Calculated properties

Calculations on the H interstitial (H(i)) in BaZnAsF (P4/nmm) (under the most favorable growth conditions for the defect) with r2SCAN with HSE06 band edges yield a formation energy with Fermi level in mid gap of 1.41 eV.